At the rev-vdW-DF2 level, the H-transfer step from adsorbed CCHCHCCHCHCH2CO to the Rh(211) surface, CCHCHCCHCHCH2CO* → CCHCHCCHCHCHCO* + H* shows a r(C···H) of the scissile bond in the transition structure of 1.49 Å, a rigid-slab imaginary frequency at the first-order saddle point, given as a positive number of 845 cm^-1, a net Bader charge of the adsorbate at the transition state of -0.90 e and a zero-point vibrational energy correction to the forward reaction barrier of -0.12 eV. At the HSE06 on r2SCAN geometries level, a Ga atom (bonded to 4 O; 3.41 Å from the defect) at interstitial H (charge -1; as H on metal; nearest metals Zn at 1.6 Å, Zn at 1.8 Å, Zn at 2.8 Å, Zn at 3.2 Å and Ga at 3.3 Å) in non-crystalline Ga-Zn oxide of metal composition Ga:Zn = 1:2 (remark: such values missed their lab check; a learned potential made the glass; usually not the lowest form at this charge; includes a lasting rearrangement of the glass) shows a ⁷¹Ga quadrupolar coupling constant C_Q of -10.0 MHz. At the HSE06 on r2SCAN geometries level, a Zn atom (neighbours O at 1.91, 1.95, 2.05 and 2.09 Å; nearest metal Ga at 2.85 Å; 5.24 Å from the defect) at an O vacancy holding one H (charge 0; as H on metal; the missing O was bonded to 2 Ga and 1 Zn; nearest metals Ga at 1.7 Å, Ga at 2.1 Å, Zn at 2.2 Å, Ga at 3.1 Å and Ga at 3.3 Å) in non-crystalline Ga-Zn oxide of metal composition Ga:Zn = 2:1 (remark: a learned potential made the glass; it may ionize in a larger cell; this form is never the stable one in HSE06) shows a site-projected s spin magnetisation (PAW sphere) of 0.004 electrons, a p-orbital spin population in the atom's PAW sphere of 0.003 electrons and a d spin density integrated over the atom's PAW sphere of 0.002 electrons. According to LC-ωPBE-D3(BJ)/SMD//B3LYP-D4, the cleavage of the Si–Si bond in the Si cluster model Si(SiH3)F2-SiH3 by HF in water (no further explicit waters, etchant at 1 mol/L, direct path with no adduct) (remark: this method missed its lab check; the change with temperature is unreliable) has a base-10 logarithm of the per-bond Eyring rate in s⁻¹ at 80 °C and an etchant concentration of 1 mol L⁻¹ of -12.9. According to PBE0-D3(BJ)//ωB97X-D3(BJ), gaseous AlMeCl (name: chloro(methyl)aluminium) (remark: not checked against measurements) has a vertical IP of 7.90 eV, an E(neutral) − E(anion) with both at the neutral equilibrium geometry of 1.03 eV, an adiabatic electron affinity of 1.41 eV and a VDE of the anion of 1.75 eV. According to HSE06 ΔSCF on r2SCAN geometries, a vacancy of Ge in rutile GeO2 in P42/mnm (charge -4, atom: Ge with 6 O at 1.76 to 2.00 Å, 2.7 Å from the defect) (remark: such values missed their lab check) has a Ge 2p binding energy shift with respect to the pristine bulk of -1.86 eV. According to r²SCAN, C15 Be2Ta has a lattice parameter a of 6.508 Å. Experimentally, it has a = 6.51 Å (MgCu2 type). According to transition-state theory on r2SCAN+rVV10, the reaction Si-O + H2O → Si-OH + H-O of one molecule with one Si-O bond in phosphosilicate glass (PSG) with P:Si = 1:8 (Si32P4O74 model) (at one 1.62 Å bond picked as typical, with the attacked Si bonded to 4 O, and the leaving O to 2 Si at an angle of 137° to the bond) (remark: not checked against measurements; the glass is a bond-switching model; no tunnelling or back reaction) has a common logarithm of the preexponential factor A in s⁻¹ (T = 25 °C, zero-point contribution included) of 14.3, a log10(k/s⁻¹) at 400 °C, with the molecule already next to the bond of -0.6, a common logarithm of the preexponential factor A in s⁻¹ (T = 400 °C, zero-point contribution included) of 13.2, a log10(k/s⁻¹) at 900 °C, with the molecule already next to the bond of 4.9 and a common logarithm of the preexponential factor A in s⁻¹ (T = 900 °C, zero-point contribution included) of 12.8.